Ca2ZnSi3 (space group Fmmm) / DFT (r2SCAN) / formation energy -0.50 eV per atom
AuMn3Pt4 (space group Pmmm, orthorhombic) / DFT (r2SCAN) / formation energy -0.60 eV per atom
C20H12CuN2O4 (space group C2/c) / r2SCAN+rVV10 / formation energy -0.16 eV per atom
Ag2S4SrTi (space group I222, orthorhombic) / DFT (r2SCAN) / formation energy -1.21 eV per atom
H5KLi2Sr (space group P4/mmm, tetragonal) / DFT (r2SCAN) / formation energy -0.47 eV per atom
Hf3Rh3Zr2 (space group Immm, orthorhombic) / DFT (r2SCAN) / formation energy -0.67 eV per atom
BNpOP (space group Pmc2_1, orthorhombic) / DFT (r2SCAN) / formation energy -1.38 eV per atom
BiGa2Ge (space group I-42d, tetragonal) / r2SCAN+rVV10 / formation energy 0.07 eV per atom
K3Mn4F12 (space group Im-3m) / r2SCAN+U / formation energy -3.00 eV per atom
SrMg3Cl8 (space group R-3m) / r2SCAN+rVV10 / formation energy -2.36 eV per atom
LaFe4Si (space group Cmmm) / DFT (r2SCAN) / formation energy -0.12 eV per atom
C14H18O3 (space group P1, triclinic) / r2SCAN+rVV10 / formation energy -0.20 eV per atom
LaSe4Sn2 (space group Cmcm, orthorhombic) / r2SCAN+rVV10 / formation energy -1.06 eV per atom
C18H16Cl2N4Pd (space group P-1, triclinic) / r2SCAN+rVV10 / formation energy -0.07 eV per atom
La2Na3NpS6 (space group C2/m, monoclinic) / r2SCAN+rVV10 / formation energy -2.05 eV per atom
Ag2AuBaZn (space group Imm2, orthorhombic) / DFT (r2SCAN) / formation energy -0.31 eV per atom
CrHfMn (space group Pm, monoclinic) / DFT (r2SCAN) / formation energy -0.05 eV per atom
AlAuGa2La (space group Imm2, orthorhombic) / DFT (r2SCAN) / formation energy -0.75 eV per atom
Ac2HfP2N6 (space group R-3m) / DFT (r2SCAN) / formation energy -1.46 eV per atom
Pd12AgAl3 (space group P4/mmm) / DFT (r2SCAN) / formation energy -0.46 eV per atom
F5InZr (space group P2_1/c, monoclinic) / DFT (r2SCAN) / formation energy -3.42 eV per atom
Al5ScTi2 (space group I4/mmm, tetragonal) / DFT (r2SCAN) / formation energy -0.46 eV per atom
Cs2F4O2Te (space group C2/m, monoclinic) / DFT (r2SCAN) / formation energy -2.25 eV per atom
Cr2O8SrTl2 (space group R-3m, rhombohedral) / DFT (r2SCAN) / formation energy -2.01 eV per atom
InLa4Pd (space group F-43m, cubic) / DFT (r2SCAN) / formation energy -0.53 eV per atom
EuFe2Si2 (space group I4/mmm) / DFT (r2SCAN) / formation energy -0.39 eV per atom
CeCu2Rb2Se4 (space group C2/m, monoclinic) / r2SCAN+rVV10 / formation energy -1.27 eV per atom
F6NpRb2 (space group P-31m, trigonal) / r2SCAN+U / formation energy -3.56 eV per atom
AgBa2PuS5 (space group Cmc2_1, orthorhombic) / r2SCAN+rVV10 / formation energy -1.70 eV per atom
GeRh2Sc (space group I4/mmm, tetragonal) / DFT (r2SCAN) / formation energy -0.91 eV per atom
Cu4HfNi (space group F-43m, cubic) / DFT (r2SCAN) / formation energy -0.16 eV per atom
Ca2Ga3GePt4 (space group P-4m2, tetragonal) / DFT (r2SCAN) / formation energy -0.92 eV per atom